First-principles data

| Compound | Symmetry | Method | Longitudinal speed of sound in a polycrystal [km/s] | Transverse speed of sound in a polycrystal [km/s] | Elastic Debye temperature [K] |
|---|---|---|---|---|---|
| cubic Sn3PbS4 | Pm-3m | vdW-DF2 | 3.960 | 2.279 | 245.2 |